DFT results

| crystal | case | method | remark | free-surface segregation energy E_seg^FS (solute on the SiC fracture surface, referenced to a substitutional site in bulk WSi2, negative if bound) [eV] |
|---|---|---|---|---|
| Ru in place of W at the coincidence heterointerface of tetragonal WSi2(110) and Si-terminated zinc-blende (3C) SiC(111) | 1 solute per 0.71 nm², 4:9 surface unit cell match, twist angle 0.2°, SiC strain -1.7% and -2.5% | DFT (r2SCAN) | not checked against measurements; an idealized interface, with no sites tried inside the SiC; includes a transfer of charge that parted faces wouldn't have | 0.77 |